Simulation summary

Calculations on AlMe2(OiPr) adsorbed on fluorinated rutile SnO2(110), with 4.7 terminal F and 4.7 bridging F per nm² (coverage 0.78 per nm², reacted: split into AlC3H7O (on F and O) and C2H6 (unbound), 2 Al-C bonds opened and 1 C-C bond formed) with r²SCAN+rVV10 (remark: not checked against measurements; electrons probably enter the slab's conduction band, so it's sensitive to the cell and method; depends on the slab's thickness; counts from the monomer, though the vapour can be largely dimers; other products may be lower) yield a reactive chemisorption energy, gas-phase reference (negative = exothermic) of -3.91 eV. With r²SCAN ΔSCF on r²SCAN+rVV10 geometries, we obtain for a C atom (in C4H10AlO; bonded to 3 H and C; 3.2 Å above the adsorbate-free surface's top heavy atom) of reacted AlMe2(OiPr) (split into C4H10AlO (on Ga and O) and CH3 (on Ga)) on bare β-Ga2O3(010) (coverage 0.73 per nm²) (remark: not checked against measurements; the surface is metastable, as it has a lower form; other products may be lower) a C 1s ΔBE relative to C bound to 3 H and C in gas-phase DMAI of -0.35 eV, an initial-state part of the C 1s shift (relative to C bonded to 3 H and C in gaseous AlMe2(OiPr)) of 0.60 eV and a final-state part of the C 1s core-level shift relative to C bonded to 3 H and C in gas-phase AlMe2(OiPr) of -0.95 eV. Calculations on gaseous YCl2Br (name: bromodichloroyttrium) with binary-encounter-Bethe (BEB) theory on G0W0 levels//ωB97X-D3(BJ) (remark: not checked against measurements) yield a σ_max (total electron-impact ionization) of 15.5 Å² and an electron energy at the peak of the ionisation cross section of 65 eV. With rev-vdW-DF2//r²SCAN+rVV10, we obtain for the reaction 1/2 I2(g) → I(surface) on InP(110) slab, initially bare, with I surface coverage of 8.2 atoms per square nanometre (1.47 nm² supercell) (remark: r2SCAN+rVV10 missed its lab check on metals; a rebuilt layer, which a real surface needn't reach) a coverage-averaged reaction energy, 0 → this coverage of -1.10 eV and an average ΔE of reaction over the coverage range from 5.4 per nm² to the present coverage of -0.76 eV. With DFT-r2SCAN, we obtain for As on N's site next to As on N's site in wurtzite GaN in P63mc (net spin 0 μB at charge +2 and 1 μB at charge +1) (remark: this method missed its lab check) a transition level ε(2+/+) measured from the VBM of 0.53 eV and a transition level ε(2+/+) measured down from the CBM of 1.83 eV. With ωB97M-V//r²SCAN+rVV10, we obtain for the reaction Y(OCH3)* + F* + Si(CH3)3(OCH3)(g) → Y(OCH3)2* + SiF(CH3)3(g) at a top Y atom (originally bonded to 3 O and 3 F) on fluorinated (111) facet of bixbyite Y2O3 carrying 3.1 F per square nanometre (1.94 nm² supercell) (remark: not checked against measurements) a ligand uptake energy (negative = exothermic) of 0.00 eV. Calculations on Ti incorporated on the Zn sublattice in inverse spinel zinc orthostannate in P4122 (lattice site of multiplicity 4 and Wyckoff letter a, bonded to 6 O, bond lengths averaging 2.13 Å) with r²SCAN with HSE06 band edges + a polaron self-interaction correction (remark: less sure for a partly filled d or f shell; the host's gap may be too narrow; this method missed its lab check) yield a transition level ε(2+/+) measured from the VBM of 2.39 eV and a transition level ε(2+/+) measured down from the CBM of 0.88 eV. With DFT-HSE06, we obtain for a complex of Y incorporated on the Zr sublattice and N incorporated on the O sublattice in zircon (ZrSiO4) (charge 0, spin 1, about Cs symmetry, nucleus: O with 1 Si at 1.62 Å, 1 Zr at 2.20 Å and 1 Y at 2.27 Å, 2.7 Å from the atom with the most spin) a Np↑ − Np↓ in the atom's PAW sphere of 0.015 electrons. With DFT-PBEsol, we obtain for a single Al adatom at a B step (with a triangular microfacet) of Re(0001) (remark: the same calculation in r2SCAN+rVV10 missed its lab check on metal adatoms) an adsorption energy at the step foot, relative to the free atom (negative = bound) of -4.791 eV. With DFT-HSE06, we obtain for carbon at an interstitial site near the interface of nitrided SiO2 with the polar basal faces of 4H-SiC (1.2 Å into the amorphous SiO2 from interface 1, the Si face, (0001), of 4H-SiC against nitrided SiO2, bonded to 1 C + 1 H at charge +2, bonded to 1 C + 1 H + 2 Si at charge -2) (remark: one site in one model; the defect moves or rebonds away from this site) a net magnetic moment (spin only) in charge state +2 of 0.00 μB, a shortest bond distance from the C atom, to a neighbouring H, charge state +2 of 1.065 Å and an IAO atomic charge of C for the defect in charge state +2 of -0.12 e. With HISS, we obtain for an O vacancy with added S near the interface of amorphous La2O3 on amorphous SiO2 (1.8 Å into the amorphous La2O3 from interface 1) (remark: one site in one model; a metastable level in HSE06; the passivant doesn't stay bonded at the defect; the defect moves or rebonds away from this site; includes a wider rearrangement of the stack; an unsure charge correction; its depth differs with its charge; the same calculation in HSE06 missed its lab check) a Fermi level above the amorphous La2O3 VBM at which charge states +6 and +5 have equal formation energy of 4.04 eV. Calculations on initially bare Si0.5Ge0.5(100), with buckled dimers (p(2×2)), after adsorbing 13.1 H per nm² (1.23 nm² cell) with r²SCAN+rVV10 (remark: a rebuilt layer, which a real surface needn't reach; one random arrangement of the alloy; this method missed its lab check on level shifts) yield a valence band edge of the top half of the slab, referenced to the vacuum level of -5.07 eV and a LUMO level of the upper half of the slab relative to vacuum of -3.47 eV. With RPBE//rev-vdW-DF2, we obtain for the reaction CH3N(CH)CH3* → N(CH3)2* + CH* on Al-terminated D023-ZrAl3(110) (remark: not checked against measurements) a surface reaction energy ΔE, each adsorbate in its own cell of -1.35 eV. With HSE06 (relaxed in HSE06), we obtain for an H2O impurity (one molecule, intact or as two OH) in amorphous 1:1:4 In-Ga-Zn oxide (Fermi level at the conduction band minimum, against water vapour) (remark: a learned potential made the glass; not checked against measurements, and a related check on crystals missed; without dispersion) a SD of ΔHf over void-adjacent sites, q = 0, molecule intact of 0.34 eV. Calculations on the reaction CHCHCHCHCHO* + O* → CHCHCHCHCO* + OH* on the Pt(111) surface with optB88-vdW//rev-vdW-DF2 (remark: the same calculation in rev-vdW-DF2 missed its lab check) yield an activation barrier with respect to the separately adsorbed reactants of 1.25 eV. With PBEsol on HSE06 geometries, we obtain for a complex of F in an interstitial position and Nb incorporated on the Zr sublattice in monoclinic zirconium dioxide in P21/c (charge -1, spin 1/2, about C1 symmetry, nucleus: Zr with 7 O at 2.05 to 2.30 Å, 3.38 Å from the atom with the most spin) (remark: hardly checked against measurements for such a metal; the isotropic part is numerically unsure by about 3 MHz; the isotropic part lacks core polarization) a ⁹¹Zr Fermi contact term A_iso of -4.31 MHz. Calculations on an O atom (bonded to 3 In and 1 Zn; 3.12 Å from the defect) at an O vacancy (charge 0; the missing O was bonded to 4 In; nearest metals In at 1.9 Å, In at 2.3 Å, In at 2.5 Å, In at 2.7 Å and Zn at 3.1 Å) in a-InZnO (In:Zn = 5:1) with DFT-r2SCAN (remark: not checked against measurements; a learned potential made the glass; it may ionize in a larger cell; with the core hole its sign may differ) yield an initial-state O 1s core-level shift (CLS) from the mean O binding energy in the defect-free film of 0.28 eV and an initial-state contribution to the O 1s binding energy shift, referenced to the same atom with no defect present of 0.12 eV. With r²SCAN+rVV10, we obtain for the reaction Y* + 3 F* + 2 Sn(acac)2(g) → YF(acac)2(g) + 2 SnF(acac)(g) at the added Y atom (originally bonded to 6 F) on (010) surface of YF3 with one extra YF3 unit (1.66 nm² supercell) (remark: this method missed its lab check on which materials etch) an overall reaction energy per atom removed of 1.82 eV. Calculations on Hf0.75Zr0.25O2 in the tetragonal P42/nmc structure with Al replacing 12.5% of the cations, charge-balanced by vacancies on 3.12% of the O sites (no applied stress, one SQS realization with cell contents Hf21Zr7Al4O62) with HSE06 on r²SCAN+rVV10 geometries (remark: not checked against measurements; the tetragonal cell is distorted, and is tetragonal only on average) yield a calculated band-gap energy (counting any defect levels) of 5.6 eV. Calculations on N2H4 decomposition (N2H4* → 2 NH2*) on Mo(110) predosed with 2.3 EtCp per nm² (supercell area of 1.75 nm²) with r²SCAN+rVV10//rev-vdW-DF2 (remark: the same calculation in rev-vdW-DF2 missed its lab check on clean surfaces' barriers; the clean surface's cell may differ in width) yield a ΔETS relative to the clean surface (gas-phase reference for both) of 0.71 eV. With RPBE//r²SCAN+rVV10, we obtain for the etch reaction GaF3(s) + Htfac(g) → GaF2(tfac)(g) + HF(g) (tfac = trifluoroacetylacetonate) of bulk GaF3 in R-3c (remark: only r2SCAN+rVV10 has a lab check's verdict) an overall reaction energy per atom removed of 0.57 eV. Calculations on Nb in place of one Ti atom 4.5 Å below the Si-terminated C49-TiSi2(021) surface (axes a < c < b) with rev-vdW-DF2 (remark: this method missed its lab check on pure metals; the real surface would probably be partly covered by its own adatoms) yield an E_sub (Nb replacing Ti, solid Nb and Ti as references) of 0.31 eV. With DFT-HSE06, we obtain for a complex of H in an interstitial position and Mg incorporated on the Hf sublattice in ordered Hf0.5Zr0.5O2 in Pc (spin magnetic moments of 0 and 1 μB in charge states +1 and 0, respectively) (remark: one charge is never the lowest (negative U); from an extrapolated curve; such values missed their lab check) a reorganization energy in charge state +1, from the optimized geometry of charge state 0 of 3.16 eV and a reorganization energy in charge state 0, from the optimized geometry of charge state +1 of 4.29 eV. With rev-vdW-DF2, we obtain for C adlayer on the Al-terminated Ni2Al3(10-11) surface (supercell area of 1.21 nm²) (remark: not checked against measurements; the surface itself rearranges; at best metastable in rev-vdW-DF2; lies above a mixture of thinner and denser layers in rev-vdW-DF2) a mean formation energy per adsorbate at 10.8 per nm², against CH4(g) and H2(g) of 2.09 eV. With DFT-r2SCAN, we obtain for the H interstitial at SiO2/polar Al0.25Ga0.75N interfaces (2.6 Å into Al0.25Ga0.75N from interface 2, N face (000-1) of Al0.25Ga0.75N against SiO2, bonded to 1 N at charge +1 and to 3 Al at charge -1) (remark: one site in one model; its depth differs with its charge; the same calculation in HSE06 missed its lab check) an energy of the +1/-1 transition level relative to the valence-band edge of Al0.25Ga0.75N of 2.52 eV. With DFT-r2SCAN, we obtain for off-center substitutional N at the Si site in niobium disilicide in P6222 a point-defect relaxation volume from a 243-site supercell calculation of 1.7 Å^3, a distance from the point-defect atom to the closest silicon atom of 1.78 Å, a Δr(N), displacement of the defect atom from the site centre of 1.23 Å and a Bader net charge of the nitrogen atom forming the defect of -1.76 e. With HSE06 on r²SCAN geometries, we obtain for a Ga atom (neighbours O at 1.83, 1.85, 1.86 and 1.88 Å; nearest metal Ga at 3.02 Å; 4.72 Å from the defect) at an O vacancy holding one H (charge 0; as H on metal; the missing O was bonded to 2 Ga and 2 Zn; nearest metals Zn at 1.8 Å, Ga at 2.1 Å, Zn at 2.6 Å, Ga at 2.8 Å and Zn at 3.1 Å) in a-GaZnO (Ga:Zn = 1:1) (remark: not checked against measurements; a learned potential made the glass; it may ionize in a larger cell; this method's Ga and In couplings were 30 to 70% too small in two measured radicals; the isotropic part lacks core polarization; this form is never the stable one in HSE06) a ⁶⁹Ga Fermi-contact hyperfine constant of 107 MHz, a gallium-69 principal hyperfine value of least magnitude of 104 MHz, a ⁶⁹Ga hyperfine coupling Ayy (intermediate-magnitude principal value) of 105 MHz and a principal value of A(⁶⁹Ga) with the largest magnitude of 111 MHz. Calculations on Rh incorporated on the Si sublattice in β-silicon nitride in P63/m (charge -1, spin 1, about C1 symmetry, nucleus: Si with 4 N at 1.68 to 1.77 Å, 2.85 Å from the atom with the most spin) with DFT-HSE06 (remark: the isotropic part lacks core polarization) yield a smallest-magnitude principal value of the ²⁹Si hyperfine tensor of 3.01 MHz, a middle principal silicon-29 HFC value by magnitude of 4.99 MHz and a largest-magnitude principal value of the ²⁹Si hyperfine tensor of 5.40 MHz. With r²SCAN on HSE06 geometries, we obtain for a complex of Ti incorporated on the Mg sublattice and N incorporated on the O sublattice in rock-salt magnesium oxide (charge 0, spin 1/2, about C4v symmetry, nucleus: Ti with 1 N at 1.89 Å and 5 O at 2.13 to 2.20 Å, part of the defect and with the most spin) (remark: transition-metal guests' couplings missed their lab check; the orbital term is left out, and may be large; in a test radical the isotropic part was over 25% off the all-electron value) a dipolar hyperfine constant T for ⁴⁷Ti (A∥ = a_iso + 2T) of 15.6 MHz. Calculations on inward migration of oxygen at the Al/Rh-terminated (110) surface of RhAl (1.3 × 10¹⁴ O atoms/cm², migration from the most favorable site no deeper than 2.15 Å to the most favorable one 2.15–4.3 Å deep) with RPBE + harmonic transition-state theory on rescaled rev-vdW-DF2 geometries and vibrations (remark: not checked against measurements) yield a rate constant at 200 °C expressed as log₁₀(k/s⁻¹) of 8.4, a rate constant at 300 °C expressed as log₁₀(k/s⁻¹) of 9.1 and a rate constant at 400 °C expressed as log₁₀(k/s⁻¹) of 9.7. With RPBE//r²SCAN+rVV10, we obtain for the reaction H2S(g) → SH* + H* (dissociative adsorption; SH goes to the Al atom and H to the Sb atom) at two bonded surface atoms (bare Al and bare Sb) on clean AlSb(110) surface (1.61 nm² supercell) (remark: not checked against measurements) an E_ads before reaction (negative = bound) of -0.45 eV and a reaction energy relative to the separated reactants of -0.30 eV. Calculations on Se-doped GaP (F-43m, 7.7×10²⁰ cm⁻³, 3.12% of P sites substituted) (periodically repeated neutral dopants, lattice constants fixed at the undoped r2SCAN values, no SOC) with DFT-r2SCAN (remark: not checked against measurements) yield a host-core-aligned shift of the valence band maximum (VBM) with doping of -0.059 eV, a fraction of spectral weight preserved at the valence band edge of 99 %, an atom-projected weight of Se at the valence band edge EV of 1.8 %, an energy shift of the bottom of the conduction band on doping, with the cores of the host atoms lined up of -0.067 eV, a spectral weight retained by the conduction band edge of 88 % and a Se contribution to the conduction band minimum of 3.5 %.